When substitutional I on the Te site in freestanding 2H-MoTe₂ monolayer is calculated with HSE06 (remark: such sites, shapes and spins missed their lab check), the Bader charge of the I atom (charge -1) is -0.34 e.
We ran r²SCAN on I on Si's site in FeSi-type RuSi in P213 and found that its Bader charge of the I atom (defect charge +3) is 0.15 e and its Bader charge of the I atom (defect charge +2) is 0.14 e.